With DFT-r2SCAN, we obtain for Hg4Zn3Se2Te5 (space group R3m) (+0.8% biaxial strain in the (11-20) plane) a lowest optical phonon at the zone centre (negative if imaginary) of 15.22 cm⁻¹.
With SCAN+rVV10, we obtain for Nb4TeSe (space group No. 74) a formation energy of -0.45 eV/atom.
Calculations on FeCdSn2SbAs3 (space group No. 8) with r2SCAN+rVV10 (remark: not the ground state) yield a density of states within about 0.2 eV of the Fermi level of 0.115 states/eV per atom, a spin polarisation near the Fermi level of 8.38 % and a largest spin moment on one atom of 3.259 μB.
Calculations on Fr2MnI6 (space group No. 225) with DFT-r2SCAN yield a net magnetic moment of 0.33 μB/atom.
Calculations on TiMo2 (space group No. 65) with r2SCAN+SOC yield a volume of 15.6 Å³/atom.
Calculations on Pd3Se2 (space group No. 155) (5 GPa) with DFT-r2SCAN yield a density of states within about 0.2 eV of the Fermi level of 0.346 states/eV per atom.
Calculations on ScTiZr6Cu4 (space group No. 107) ((001) biaxial strain, ε = -2.4%) with SevenNet-l3i5 (machine-learned potential) (remark: without LO-TO splitting) yield a highest zone-center phonon frequency of 218 cm-1.
Calculations on RuAl2 (space group Fddd) (-3% biaxial strain in the (001) plane) with DFT (LDA) (remark: without LO-TO splitting) yield a highest zone-center phonon frequency of 489 cm-1.
Calculations on TaW3Ru2 (space group Cmmm) with DFT-HSE06 yield a density of states within about 0.2 eV of the Fermi level of 0.703 states/eV per atom.
With DFT-r2SCAN, we obtain for MgLaPt2P2 (space group No. 164) a density of states within about 0.2 eV of the Fermi level of 0.225 states/eV per atom, a shear modulus (Hill average) of 32.04 GPa, a Young's modulus (Hill average) of 87.91 GPa, an elastic constant C11 of 236.7 GPa, an elastic constant C12 of 136.8 GPa and an elastic constant C13 of 60.57 GPa.
Calculations on Mn2Ge (space group No. 194) ((0001) biaxial strain, ε = -0.5%) with r2SCAN+SOC yield a calculated band gap of 0.00 eV.
With DFT-PBEsol, we obtain for V6Mo (space group No. 148) a volume of 13.3 Å³/atom.
Calculations on InGa2P2As (space group No. 8) with DFT-PBEsol (remark: doubtful) yield a mean electronic relative permittivity of 12.00, a mean lattice thermal conductivity at 300 K of 27.45 W/(m K), a mean lattice thermal conductivity at 300 K with a single isotope of each element of 27.85 W/(m K) and a long-wavelength refractive index (mean over directions) of 3.464.
Calculations on Pb2Sn2HgS5 (space group No. 8) with RS-DDH+SOC yield a calculated band gap of 0.72 eV.
With DFT-PBEsol, we obtain for TaAlN (space group No. 129) a density of states within about 0.2 eV of the Fermi level of 0.369 states/eV per atom, a shear modulus (Hill average) of 65.25 GPa, a Young's modulus (Hill average) of 171.8 GPa, an elastic constant C11 of 446.7 GPa, an elastic constant C12 of 129.4 GPa and an elastic constant C13 of 98.70 GPa.
Calculations on RbAlTe2 (space group No. 140) (in the unit cell of KAlTe2) with evGW@r2SCAN yield a calculated band gap of 3.30 eV.
Calculations on Ga4PAsSb2 (space group No. 25) (ε_[010] = +0.75%, uniaxial) with SevenNet-0+D3(BJ) (machine-learned potential) yield an energy relative to the unstrained cell of 0.234 meV/atom and a uniaxial stress, positive in tension of 0.399 GPa.
With DFT-r2SCAN, we obtain for HgSnAs2 (space group No. 122) a bulk modulus of 55 GPa.
With PET-OMat-S (machine-learned potential), we obtain for Ca2IrCuC (space group No. 123) a formation energy of -0.19 eV/atom.
With TASK, we obtain for NiSiO3 (space group No. 148) a net magnetic moment of 0.40 μB/atom.
Calculations on BaSrPd2Si2Ge4 (space group No. 38) with DFT-PBEsol yield a volume of 20.0 Å³/atom.
Calculations on SrMoF6 (space group No. 149) (+1.6% biaxial (11-20) strain at constant perpendicular cell length) with DFT-HSE06 (remark: doubtful: the cells may differ in a second way, such as a distortion that only some of them made, so their differences needn't come from the stated change) yield a lowest optical phonon at the zone centre (negative if imaginary) of 65.80 cm⁻¹.
With SOGGA, we obtain for NiZnSi (space group No. 74) (in the unit cell of NiZnGa) a net magnetic moment of 0.00 μB/atom.
With PET-OMat-S+D3(BJ) (machine-learned potential), we obtain for In3GaAlSb5 (space group No. 8) (remark: without LO-TO splitting) a highest zone-center phonon frequency of 302 cm-1.